Simulation summary

| Formula | Case | Functional | Remark | Net Mo growth per cycle (200 °C) [atoms/nm²] |
|---|---|---|---|---|
| thermal ALD of Mo on Mo(110) from Mo(CO)6, then O2 | doses: 10 Pa for 2 s then 100 Pa for 10 s, with 5 s purges | a mean-field microkinetic model on r2SCAN+rVV10//rev-vdW-DF2 (worse than guessing on published processes) | this model missed its lab check; the model has no sink for the precursor's carbon, so any that stays limits growth; saturation is unsure, as dense layers rebuild the surface; unlimited, CVD-like growth from an endless supply of gas, with solid MoO2 favoured | 10 |